Simulation summary

Crystal, Space group, Case, Method, Remark, Result
RuFeP4, P2/m, "(110) surface, 9.7 Å film", r2SCAN+rVV10, -, surface formation energy 1.91 J m⁻²
rhombohedral Li2OsCl6, R-3, "ultrathin sheet, 1L", DFT-r2SCAN, "doubtful: the run may have ended in a false, metastable or unconverged electronic or spin state", average DOS within approximately ±0.2 eV of the Fermi level 0.504 states/eV per atom
orthorhombic Ba4CuPt7, Cmm2, two solute atoms near each other, r2SCAN+SOC, doubtful: it includes the strain energy of another functional's geometry, pair interaction energy E_int (negative values indicate attraction) 0.107 eV
tetragonal NbNiSi, P4/nmm, -, r2SCAN+rVV10, -, average DOS within approximately ±0.2 eV of the Fermi level 0.772 states/eV per atom